Q: What does a learned potential, harmonic, on a structure that the potential relaxed and DFT didn't give for BaVO3F [Pnma]?
A: The lowest Γ-point optical phonon frequency from a machine-learned potential (negative if imaginary) is -43 cm^-1, the MLIP highest zone-center phonon frequency without the non-analytical correction is 963 cm^-1, the lowest vibrational wavenumber among modes that double the unit cell (machine-learned force field, negative when imaginary) is -31 cm^-1, the most negative phonon frequency (MLIP, 0 if no imaginary modes) is -43 cm^-1 and the highest phonon wavenumber calculated with a machine-learning force field is 1018 cm^-1.

Q: What does PET-OMAD, harmonic (on a structure that the potential relaxed and DFT didn't) give for Li2Ag3H [P-3m1]?
A: The lowest Γ-point optical phonon frequency from a machine-learned potential (negative if imaginary) is 44 cm^-1, the MLIP highest zone-center phonon frequency without the non-analytical correction is 894 cm^-1, the lowest vibrational wavenumber among modes that double the unit cell (machine-learned force field, negative when imaginary) is 22 cm^-1, the most negative phonon frequency (MLIP, 0 if no imaginary modes) is 0 cm^-1, the highest phonon wavenumber calculated with a machine-learning force field is 1079 cm^-1 and the average phonon frequency from a machine-learning interatomic potential is 321 cm^-1.

Task: estimate the a learned potential, harmonic, on a structure that the potential relaxed and DFT didn't result for monoclinic SbTeO₃F [P2₁].
Answer: lowest Γ-point optical phonon frequency from a machine-learned potential (negative if imaginary) 66 cm^-1, MLIP highest zone-center phonon frequency without the non-analytical correction 809 cm^-1, lowest vibrational wavenumber among modes that double the unit cell (machine-learned force field, negative when imaginary) 36 cm^-1, most negative phonon frequency (MLIP, 0 if no imaginary modes) 0 cm^-1, highest phonon wavenumber calculated with a machine-learning force field 860 cm^-1 and average phonon frequency from a machine-learning interatomic potential 312 cm^-1

Q: What does PET-MAD, harmonic (on a structure that the potential relaxed and DFT didn't) give for orthorhombic TaNbN₂Cl₂ [Pmmn]?
A: The lowest Γ-point optical phonon frequency from a machine-learned potential (negative if imaginary) is 17 cm^-1, the MLIP highest zone-center phonon frequency without the non-analytical correction is 627 cm^-1, the lowest vibrational wavenumber among modes that double the unit cell (machine-learned force field, negative when imaginary) is -219 cm^-1, the most negative phonon frequency (MLIP, 0 if no imaginary modes) is -219 cm^-1 and the highest phonon wavenumber calculated with a machine-learning force field is 657 cm^-1.

Task: estimate the a learned potential, harmonic, on a structure that the potential relaxed and DFT didn't result for orthorhombic RbLa₂CuTeSe₃ [Cmcm] (element: Cu).
Answer: lowest Γ-point optical phonon frequency from a machine-learned potential (negative if imaginary) 31 cm^-1, MLIP highest zone-center phonon frequency without the non-analytical correction 210 cm^-1, lowest vibrational wavenumber among modes that double the unit cell (machine-learned force field, negative when imaginary) 20 cm^-1, most negative phonon frequency (MLIP, 0 if no imaginary modes) 0 cm^-1, highest phonon wavenumber calculated with a machine-learning force field 224 cm^-1 and average phonon frequency from a machine-learning interatomic potential 111 cm^-1

Q: What does a learned potential, harmonic, on a structure that the potential relaxed and DFT didn't give for GdFeO3-type BiRhO₃?
A: The lowest Γ-point optical phonon frequency from a machine-learned potential (negative if imaginary) is 60 cm^-1, the MLIP highest zone-center phonon frequency without the non-analytical correction is 629 cm^-1, the lowest vibrational wavenumber among modes that double the unit cell (machine-learned force field, negative when imaginary) is 46 cm^-1, the most negative phonon frequency (MLIP, 0 if no imaginary modes) is 0 cm^-1, the highest phonon wavenumber calculated with a machine-learning force field is 636 cm^-1 and the average phonon frequency from a machine-learning interatomic potential is 318 cm^-1.

Task: estimate the a learned potential, harmonic, on a structure that the potential relaxed and DFT didn't result for tetragonal Zr₂As₃Se [P4mm].
Answer: lowest Γ-point optical phonon frequency from a machine-learned potential (negative if imaginary) 100 cm^-1, MLIP highest zone-center phonon frequency without the non-analytical correction 249 cm^-1, lowest vibrational wavenumber among modes that double the unit cell (machine-learned force field, negative when imaginary) 57 cm^-1, most negative phonon frequency (MLIP, 0 if no imaginary modes) 0 cm^-1, highest phonon wavenumber calculated with a machine-learning force field 252 cm^-1 and average phonon frequency from a machine-learning interatomic potential 169 cm^-1

Q: What does PET-MAD, harmonic (on a structure that the potential relaxed and DFT didn't) give for cubic LiSrBi intermetallic [F4̄3m] (element: Sr)?
A: The lowest Γ-point optical phonon frequency from a machine-learned potential (negative if imaginary) is 122 cm^-1, the MLIP highest zone-center phonon frequency without the non-analytical correction is 201 cm^-1, the lowest vibrational wavenumber among modes that double the unit cell (machine-learned force field, negative when imaginary) is 29 cm^-1, the most negative phonon frequency (MLIP, 0 if no imaginary modes) is 0 cm^-1, the highest phonon wavenumber calculated with a machine-learning force field is 245 cm^-1 and the average phonon frequency from a machine-learning interatomic potential is 124 cm^-1.

Task: estimate the a learned potential, harmonic, on a structure that the potential relaxed and DFT didn't result for tetragonal TlSrF₃ (thallium strontium fluoride) [P4/nmm].
Answer: lowest Γ-point optical phonon frequency from a machine-learned potential (negative if imaginary) 39 cm^-1, MLIP highest zone-center phonon frequency without the non-analytical correction 363 cm^-1, lowest vibrational wavenumber among modes that double the unit cell (machine-learned force field, negative when imaginary) 18 cm^-1, most negative phonon frequency (MLIP, 0 if no imaginary modes) 0 cm^-1, highest phonon wavenumber calculated with a machine-learning force field 376 cm^-1 and average phonon frequency from a machine-learning interatomic potential 185 cm^-1

Task: estimate the PET-OMAD, harmonic (on a structure that the potential relaxed and DFT didn't) result for rhombohedral InGaPb₂ intermetallic [R3̄m].
Answer: lowest Γ-point optical phonon frequency from a machine-learned potential (negative if imaginary) 24 cm^-1, MLIP highest zone-center phonon frequency without the non-analytical correction 125 cm^-1, lowest vibrational wavenumber among modes that double the unit cell (machine-learned force field, negative when imaginary) -25 cm^-1, most negative phonon frequency (MLIP, 0 if no imaginary modes) -25 cm^-1 and highest phonon wavenumber calculated with a machine-learning force field 125 cm^-1

Task: estimate the PET-MAD, harmonic (on a structure that the potential relaxed and DFT didn't) result for tetragonal Rb₂BaBiH (rubidium barium bismuth hydride) [P4/mmm] (element: Ba).
Answer: lowest Γ-point optical phonon frequency from a machine-learned potential (negative if imaginary) 33 cm^-1, MLIP highest zone-center phonon frequency without the non-analytical correction 788 cm^-1, lowest vibrational wavenumber among modes that double the unit cell (machine-learned force field, negative when imaginary) -10 cm^-1, most negative phonon frequency (MLIP, 0 if no imaginary modes) -10 cm^-1 and highest phonon wavenumber calculated with a machine-learning force field 877 cm^-1

Task: estimate the a learned potential, harmonic, on a structure that the potential relaxed and DFT didn't result for hexagonal SrPd₉Sb₂P₃ [P6₃/mmc] (element: Sr).
Answer: lowest Γ-point optical phonon frequency from a machine-learned potential (negative if imaginary) 28 cm^-1, MLIP highest zone-center phonon frequency without the non-analytical correction 419 cm^-1, lowest vibrational wavenumber among modes that double the unit cell (machine-learned force field, negative when imaginary) 27 cm^-1, most negative phonon frequency (MLIP, 0 if no imaginary modes) 0 cm^-1, highest phonon wavenumber calculated with a machine-learning force field 420 cm^-1 and average phonon frequency from a machine-learning interatomic potential 158 cm^-1

Task: estimate the a learned potential, harmonic, on a structure that the potential relaxed and DFT didn't result for LaP3O9 [C2/m].
Answer: lowest Γ-point optical phonon frequency from a machine-learned potential (negative if imaginary) -30 cm^-1, MLIP highest zone-center phonon frequency without the non-analytical correction 1288 cm^-1, lowest vibrational wavenumber among modes that double the unit cell (machine-learned force field, negative when imaginary) -37 cm^-1, most negative phonon frequency (MLIP, 0 if no imaginary modes) -39 cm^-1 and highest phonon wavenumber calculated with a machine-learning force field 1380 cm^-1

Task: estimate the a learned potential, harmonic, on a structure that the potential relaxed and DFT didn't result for tetragonal ReAlGe (rhenium aluminum germanide) [I4mm] (element: Ge).
Answer: lowest Γ-point optical phonon frequency from a machine-learned potential (negative if imaginary) 187 cm^-1, MLIP highest zone-center phonon frequency without the non-analytical correction 396 cm^-1, lowest vibrational wavenumber among modes that double the unit cell (machine-learned force field, negative when imaginary) 126 cm^-1, most negative phonon frequency (MLIP, 0 if no imaginary modes) 0 cm^-1, highest phonon wavenumber calculated with a machine-learning force field 409 cm^-1 and average phonon frequency from a machine-learning interatomic potential 226 cm^-1

Task: estimate the PET-MAD, harmonic (on a structure that the potential relaxed and DFT didn't) result for trigonal Ca₂GaSeBr₅ [P3m1].
Answer: lowest Γ-point optical phonon frequency from a machine-learned potential (negative if imaginary) 11 cm^-1, MLIP highest zone-center phonon frequency without the non-analytical correction 332 cm^-1, lowest vibrational wavenumber among modes that double the unit cell (machine-learned force field, negative when imaginary) 6 cm^-1, most negative phonon frequency (MLIP, 0 if no imaginary modes) 0 cm^-1, highest phonon wavenumber calculated with a machine-learning force field 332 cm^-1 and average phonon frequency from a machine-learning interatomic potential 131 cm^-1

Q: What does PET-MAD, harmonic, on a structure that the potential relaxed and DFT didn't give for cubic ThRu₂ intermetallic [Fd3̄m]?
A: The lowest Γ-point optical phonon frequency from a machine-learned potential (negative if imaginary) is 39 cm^-1, the MLIP highest zone-center phonon frequency without the non-analytical correction is 218 cm^-1, the lowest vibrational wavenumber among modes that double the unit cell (machine-learned force field, negative when imaginary) is 29 cm^-1, the most negative phonon frequency (MLIP, 0 if no imaginary modes) is 0 cm^-1, the highest phonon wavenumber calculated with a machine-learning force field is 223 cm^-1 and the average phonon frequency from a machine-learning interatomic potential is 108 cm^-1.